Calculated properties

We ran r²SCAN on a Cd-on-Te antisite defect (CdTe) in cadmium telluride (in the q = 0 charge state) (remark: such values missed their lab check, which had only other elements) and found that its initial-state Cd 3d binding-energy shift from the perfect crystal (mean over 2 atoms 4.7 Å from the defect's centre) is -0.05 eV, its initial-state Te 3d binding-energy shift from the perfect crystal (mean over 2 atoms 4.7 Å from the defect's centre) is 0.12 eV, its initial-state Cd 3d binding-energy shift from the perfect crystal (mean over 2 atoms 4.9 Å from the defect's centre) is -0.06 eV, its initial-state Te 3d binding-energy shift from the perfect crystal (one atom 5.5 Å from the defect's centre) is 0.05 eV and its initial-state Cd 3d binding-energy shift from the perfect crystal (one atom 5.5 Å from the defect's centre) is -0.04 eV.